Simulation summary

[HSE06+D3] Br4 Cl4 Ti1 Zr1 (space group #2), 2 + 2 superlattice (remark: doubtful: two programs disagree under rev-vdW-DF2): b-axis lattice constant = 8.064 Å
[PBEsol] Au2 Ti1 (space group #63) (remark: doubtful): b-axis lattice constant = 12.14 Å